Calculated properties

Calculations on a Ga atom (neighbours O at 1.83, 1.86 and 1.87 Å; H at 1.60 Å; nearest metal In at 3.25 Å; 1.6 Å from the defect) at an O vacancy holding one H (charge -1; as H on metal; the missing O was bonded to 2 In, 1 Ga and 1 Zn; nearest metals Zn at 1.8 Å, In at 1.8 Å, Ga at 1.9 Å, In at 2.7 Å and Ga at 3.3 Å) in a-InGaZnO4 obtained at a quenching rate of 270 K ps⁻¹ with DFT (r2SCAN) (remark: not checked against measurements; a learned potential made the glass; it may ionize in a larger cell; metals trap two of the electrons, and in HSE06 such forms are almost never as stable as charge +1; includes a lasting rearrangement of the glass; without the cell's charged background, about 0.2 eV higher per unit of positive charge; with the core hole its sign may differ) yield a Ga 1s binding energy shift without final-state effects, relative to the Ga average in the defect-free film of 0.29 eV and an initial-state Ga 1s core-level binding energy shift relative to the same atom in the defect-free structure of 0.13 eV.